Calculated properties

Q: What does transition-state theory on rev-vdW-DF2//r2SCAN+rVV10 give for the reaction O-H* + MoO2Cl2 → O-MoO2Cl* + HCl (first ligand exchange) on TiN(111), with a full layer of O in the places of the next N, and H on one O in three (0.93 nm² cell) (remark: r2SCAN+rVV10 missed its lab check on barriers; the path was followed in a higher electronic state)?
A: The common logarithm of the barrier-crossing frequency per free site, in s⁻¹, from the gas at 1 Torr and 200 °C is 2.9, the common logarithm of the barrier-crossing frequency per free site, in s⁻¹, from the gas at 1 Torr and 300 °C is 2.5, the common logarithm of the barrier-crossing frequency per free site, in s⁻¹, from the gas at 1 Torr and 400 °C is 2.3, the log10(k/s⁻¹) from the adsorbed state at 100 °C is 3.3, the log10(k/s⁻¹) from the adsorbed state at 200 °C is 5.3 and the log10(k/s⁻¹) from the adsorbed state at 300 °C is 6.6.

Q: What does transition-state theory on r2SCAN+rVV10 give for the reaction O-Hf(MeCp)2(OMe)* + H2S → O-Hf(MeCp)2(SH)* + MeOH (co-reactant's ligand exchange; following O-H* + Hf(MeCp)2Me(OMe) → O-Hf(MeCp)2(OMe)* + CH4; the grafted Hf is bonded to one O of the surface) on alpha-cristobalite SiO₂ (101) surface, single silanol coverage 4.9 /nm² (lateral cell area of 1.63 nm²) (remark: this method missed its lab check on barriers; a higher saddle may lie on the way)?
A: The common logarithm of the barrier-crossing frequency per free site, in s⁻¹, from the gas at 1 Torr and 100 °C is -6.3, the common logarithm of the barrier-crossing frequency per free site, in s⁻¹, from the gas at 1 Torr and 200 °C is -4.5, the common logarithm of the barrier-crossing frequency per free site, in s⁻¹, from the gas at 1 Torr and 300 °C is -3.3, the common logarithm of the barrier-crossing frequency per free site, in s⁻¹, from the gas at 1 Torr and 400 °C is -2.4, the log10(k/s⁻¹) from the adsorbed state at 100 °C is -1.6 and the log10(k/s⁻¹) from the adsorbed state at 200 °C is 1.3.

Q: What does transition-state theory on RPBE//r2SCAN+rVV10 give for the ligand transfer F* + AlCl(CH3)2 → Cl* + AlF(CH3)2, which hands Cl to a top Al atom (originally bonded to 3 O and 3 F) on fluorinated α-Al₂O₃ (0001) surface with an F coverage of 15.3 nm⁻² (A = 1.37 nm² per surface cell) (remark: r2SCAN+rVV10 missed its lab check on barriers; a surface atom is also pulled from its site; the products lie above the transition state)?
A: The log10 of the gas-surface reaction rate per open site in s⁻¹ at 1 Torr and 150 °C, gas phase as the initial state is -20.1, the log10 of the gas-surface reaction rate per open site in s⁻¹ at 1 Torr and 250 °C, gas phase as the initial state is -16.1 and the log10 of the gas-surface reaction rate per open site in s⁻¹ at 1 Torr and 350 °C, gas phase as the initial state is -13.4.

Q: What does transition-state theory on rev-vdW-DF2//r2SCAN+rVV10 give for the reaction S-H* + MoO2Cl2 → S-MoO2Cl* + HCl (first ligand exchange) on zinc-blende ZnS(110), with one H2S for each top Zn, a third of them split into SH and H (lateral cell area of 1.22 nm²) (remark: r2SCAN+rVV10 missed its lab check on barriers; the reference surface relaxed to a lower form)?
A: The common logarithm of the barrier-crossing frequency per free site, in s⁻¹, from the gas at 1 Torr and 100 °C is 0.1, the common logarithm of the barrier-crossing frequency per free site, in s⁻¹, from the gas at 1 Torr and 200 °C is 0.2, the common logarithm of the barrier-crossing frequency per free site, in s⁻¹, from the gas at 1 Torr and 300 °C is 0.3, the common logarithm of the barrier-crossing frequency per free site, in s⁻¹, from the gas at 1 Torr and 400 °C is 0.4, the log10(k/s⁻¹) from the adsorbed state at 100 °C is 3.8 and the log10(k/s⁻¹) from the adsorbed state at 200 °C is 5.7.

Q: What does transition-state theory on r2SCAN+rVV10 give for the reaction PH3(g) → PH2* + H* (dissociative adsorption) at the two atoms of one dimer (bare Si and bare Si) on adsorbate-free Si₀.₇₅Ge₀.₂₅(001)-(2×1) (lateral cell area of 2.41 nm²) (remark: this method missed its lab check on barriers; one random arrangement of the alloy)?
A: The common logarithm of the barrier-crossing frequency per free site, in s⁻¹, from the gas at 1 Torr and 800 °C is 4.7, the common logarithm of the barrier-crossing frequency per free site, in s⁻¹, from the gas at 1 Torr and 1000 °C is 4.4, the log10(k/s⁻¹) from the adsorbed state at 400 °C is 6.6, the log10(k/s⁻¹) from the adsorbed state at 600 °C is 8.0, the log10(k/s⁻¹) from the adsorbed state at 800 °C is 8.8 and the log10(k/s⁻¹) from the adsorbed state at 1000 °C is 9.4.

Task: estimate the transition-state theory on rev-vdW-DF2//r2SCAN+rVV10 result for the reaction SiH4(g) → SiH3* + H* (dissociative adsorption) at the two atoms of one dimer (bare Si and bare Si) on otherwise H-covered Si(001)-2×1 (2.36 nm² cell) (remark: r2SCAN+rVV10 missed its lab check on barriers).
Answer: common logarithm of the barrier-crossing frequency per free site, in s⁻¹, from the gas at 1 Torr and 400 °C 2.3, common logarithm of the barrier-crossing frequency per free site, in s⁻¹, from the gas at 1 Torr and 600 °C 2.5, common logarithm of the barrier-crossing frequency per free site, in s⁻¹, from the gas at 1 Torr and 800 °C 2.6, common logarithm of the barrier-crossing frequency per free site, in s⁻¹, from the gas at 1 Torr and 1000 °C 2.8, log10(k/s⁻¹) from the adsorbed state at 400 °C 9.9 and log10(k/s⁻¹) from the adsorbed state at 600 °C 10.3

Task: estimate the transition-state theory on r2SCAN+rVV10 result for the etch step (*Ge)(*GeH)(*Si)Si(OH) + HF(g) → (*Ge)(*Si)SiF(OH) + *GeH2 (HF breaking the Si-Ge dimer bond) on slab of Si₀.₅Ge₀.₅(100) with OH and H bonded to the Si and Ge atoms of each dimer, respectively, on alternating sides of the row (central Si, starting bonds to O/Si/Ge/Ge = 1.66/2.36/2.40/2.46 Å, dissociation of the 2.46 Å bond, 1.22 nm² per cell) (remark: this method missed its lab check on barriers; one random arrangement of the alloy).
Answer: log10 of the elementary-step rate per free surface site in s⁻¹ from the gas at p = 1 Torr and T = 250 °C -6.1, log10 of the elementary-step rate per free surface site in s⁻¹ from the gas at p = 1 Torr and T = 600 °C -2.5, log10(k/s⁻¹) for barrier crossing from the adsorbed state at 25 °C -12.9, log10(k/s⁻¹) for barrier crossing from the adsorbed state at 250 °C -1.8 and log10(k/s⁻¹) for barrier crossing from the adsorbed state at 600 °C 4.1

Q: What does transition-state theory on RPBE//r2SCAN+rVV10 give for the reaction O-InMe(dmp)* + H2O → O-In(OH)(dmp)* + CH4 (co-reactant's ligand exchange; following O-H* + InMe2(dmp) → O-InMe(dmp)* + CH4; the grafted In is bonded to two O of the surface; dmp = 3-dimethylaminopropyl) on amorphous InGaZnO4 with 6.9 OH per nm² (1.16 nm² cell) (remark: r2SCAN+rVV10 missed its lab check on barriers; one patch of a glass that a learned potential made; the barrier may be largely the molecule's release from another site)?
A: The common logarithm of the reaction rate in s⁻¹ per open site under 1 Torr of reactant gas at 100 °C is -10.4, the common logarithm of the reaction rate in s⁻¹ per open site under 1 Torr of reactant gas at 200 °C is -7.7, the common logarithm of the reaction rate in s⁻¹ per open site under 1 Torr of reactant gas at 300 °C is -5.9 and the common logarithm of the reaction rate in s⁻¹ per open site under 1 Torr of reactant gas at 400 °C is -4.7.

Q: What does transition-state theory on HSE06-D3(BJ)//r2SCAN+rVV10 give for the reaction SiH2Cl2(g) → SiHCl2* + H* (dissociative adsorption) at the two atoms of one dimer (bare Si and bare Si) on clean Si(001)-2×1 with a single Sn atom immediately beneath the site (lateral cell area of 2.36 nm²) (remark: r2SCAN+rVV10 missed its lab check on barriers)?
A: The common logarithm of the barrier-crossing frequency per free site, in s⁻¹, from the gas at 1 Torr and 400 °C is 3.3, the common logarithm of the barrier-crossing frequency per free site, in s⁻¹, from the gas at 1 Torr and 600 °C is 2.9, the common logarithm of the barrier-crossing frequency per free site, in s⁻¹, from the gas at 1 Torr and 800 °C is 2.7, the common logarithm of the barrier-crossing frequency per free site, in s⁻¹, from the gas at 1 Torr and 1000 °C is 2.5, the log10(k/s⁻¹) from the adsorbed state at 400 °C is 10.9 and the log10(k/s⁻¹) from the adsorbed state at 600 °C is 11.2.

Q: What does transition-state theory on HSE06-D3(BJ)//r2SCAN+rVV10 give for the reaction PH3(g) → PH2* + H* (dissociative adsorption; PH2 goes to the Ge atom and H to the Sn atom) at neighbouring atoms of two dimers in one row (bare Ge and bare Sn) on clean Ge(001)-2×1 (2.56 nm² cell) (remark: r2SCAN+rVV10 missed its lab check on barriers)?
A: The common logarithm of the barrier-crossing frequency per free site, in s⁻¹, from the gas at 1 Torr and 300 °C is 3.6, the common logarithm of the barrier-crossing frequency per free site, in s⁻¹, from the gas at 1 Torr and 400 °C is 3.4, the common logarithm of the barrier-crossing frequency per free site, in s⁻¹, from the gas at 1 Torr and 500 °C is 3.3, the log10(k/s⁻¹) from the adsorbed state at 300 °C is 4.9, the log10(k/s⁻¹) from the adsorbed state at 400 °C is 6.0 and the log10(k/s⁻¹) from the adsorbed state at 500 °C is 6.8.

Task: estimate the transition-state theory on rev-vdW-DF2//r2SCAN+rVV10 result for the reaction Si2H6(g) → Si2H5* + H* (dissociative adsorption) at the two atoms of one dimer (bare Ge and bare Ge) on otherwise Cl-covered Ge(001)-2×1 (2.56 nm² cell) (remark: r2SCAN+rVV10 missed its lab check on barriers).
Answer: common logarithm of the barrier-crossing frequency per free site, in s⁻¹, from the gas at 1 Torr and 300 °C 1.1, common logarithm of the barrier-crossing frequency per free site, in s⁻¹, from the gas at 1 Torr and 400 °C 1.2, common logarithm of the barrier-crossing frequency per free site, in s⁻¹, from the gas at 1 Torr and 500 °C 1.3, log10(k/s⁻¹) from the adsorbed state at 300 °C 5.6, log10(k/s⁻¹) from the adsorbed state at 400 °C 6.7 and log10(k/s⁻¹) from the adsorbed state at 500 °C 7.5

Task: estimate the transition-state theory on HSE06-D3(BJ)//r2SCAN+rVV10 result for the etch step (*N)SiF3 + FNO(g) → *N(NO) + SiF4(g) (FNO breaking the last Si-N back bond; once the site has reacted with 2 HF) on amorphous Si₃N₄ terminated with 4.3 F atoms and 4.3 NH groups per nm² (surface Si with pre-reaction bonds to F of 1.57, 1.58 and 1.58 Å and to N of 1.67 Å, of which the 1.67 Å one breaks, lateral cell area 1.16 nm²) (remark: r2SCAN+rVV10 missed its lab check on barriers; a lower path may exist; its edge-sharing tetrahedra may be unusually reactive; one patch of a glass that a learned potential made; one site of one small amorphous model; the surface is metastable, as it has a lower form).
Answer: log10 of the elementary-step rate per free surface site in s⁻¹ from the gas at p = 1 Torr and T = 25 °C -4.8, log10 of the elementary-step rate per free surface site in s⁻¹ from the gas at p = 1 Torr and T = 250 °C -2.5, log10 of the elementary-step rate per free surface site in s⁻¹ from the gas at p = 1 Torr and T = 600 °C -1.0, log10(k/s⁻¹) for barrier crossing from the adsorbed state at 25 °C 1.9, log10(k/s⁻¹) for barrier crossing from the adsorbed state at 250 °C 5.9 and log10(k/s⁻¹) for barrier crossing from the adsorbed state at 600 °C 8.1

Task: estimate the transition-state theory on r2SCAN+rVV10 result for the ligand transfer Cl* + Hacac → acac* + HCl, which hands acac to a top Hf atom (originally bonded to 4 O and 3 Cl) on Cl-covered monoclinic HfO₂(1̄11), 9.2 Cl atoms/nm² (A = 1.31 nm² per surface cell) (remark: this method missed its lab check on barriers; a higher saddle may lie on the way; a lower path may exist; includes the strain of a crowded layer).
Answer: log10 of the gas-surface reaction rate per open site in s⁻¹ at 1 Torr and 150 °C, gas phase as the initial state -9.2, log10 of the gas-surface reaction rate per open site in s⁻¹ at 1 Torr and 250 °C, gas phase as the initial state -7.4, log10 of the gas-surface reaction rate per open site in s⁻¹ at 1 Torr and 350 °C, gas phase as the initial state -6.2, log10(k/s⁻¹) from the adsorbed state at 150 °C -2.8, log10(k/s⁻¹) from the adsorbed state at 250 °C 0.1 and log10(k/s⁻¹) from the adsorbed state at 350 °C 2.0

Task: estimate the transition-state theory on RPBE//r2SCAN+rVV10 result for the reaction N-AlMe2* + H → N-AlMe(CH2)* + H2 (hydrogen abstraction by a radical; following N-H* + AlMe3 → N-AlMe2* + CH4; the grafted Al is bonded to one N and one NH2 of the surface) on (101̄0)-oriented AlN functionalized with a single NH₂ at every surface Al site and a single H at every surface N site (lateral cell size 0.93 nm²) (remark: not checked against measurements).
Answer: common logarithm of the reaction rate in s⁻¹ per open site under 1 Torr of reactant gas at 100 °C 3.8, common logarithm of the reaction rate in s⁻¹ per open site under 1 Torr of reactant gas at 200 °C 4.1, common logarithm of the reaction rate in s⁻¹ per open site under 1 Torr of reactant gas at 300 °C 4.3 and common logarithm of the reaction rate in s⁻¹ per open site under 1 Torr of reactant gas at 400 °C 4.4

Q: What does transition-state theory on RPBE//r2SCAN+rVV10 give for the reaction Si2H6(g) → Si2H5* + H* (dissociative adsorption) at the two atoms of one dimer (bare Si and bare Si) on clean Si(001)-2×1, with one Sb atom just under the site (2.36 nm² cell) (remark: r2SCAN+rVV10 missed its lab check on barriers; its electronic state is in doubt)?
A: The common logarithm of the barrier-crossing frequency per free site, in s⁻¹, from the gas at 1 Torr and 400 °C is -1.9, the common logarithm of the barrier-crossing frequency per free site, in s⁻¹, from the gas at 1 Torr and 600 °C is -1.1, the common logarithm of the barrier-crossing frequency per free site, in s⁻¹, from the gas at 1 Torr and 800 °C is -0.5 and the common logarithm of the barrier-crossing frequency per free site, in s⁻¹, from the gas at 1 Torr and 1000 °C is -0.1.

Q: What does transition-state theory on HSE06-D3(BJ)//r2SCAN+rVV10 give for the reaction CH3Cl(g) → CH3* + Cl* (dissociative adsorption) at two neighbouring top atoms (bare C and bare C) on otherwise H-covered 4H-SiC(000-1) (0.98 nm² cell) (remark: r2SCAN+rVV10 missed its lab check on barriers; a higher saddle may lie on the way; a spin crossing wasn't calculated)?
A: The common logarithm of the barrier-crossing frequency per free site, in s⁻¹, from the gas at 1 Torr and 1100 °C is 0.0, the common logarithm of the barrier-crossing frequency per free site, in s⁻¹, from the gas at 1 Torr and 1350 °C is 0.6 and the common logarithm of the barrier-crossing frequency per free site, in s⁻¹, from the gas at 1 Torr and 1600 °C is 1.0.